Calculated properties

| compound | system | functional | remark | vertical IE [eV] | adiabatic ionization energy [eV] |
|---|---|---|---|---|---|
| gaseous SiMe3(dmae) | name: (2-dimethylaminoethoxy)trimethylsilane | r2SCAN-D4//ωB97X-D3(BJ) | not checked against measurements | 7.88 | 7.06 |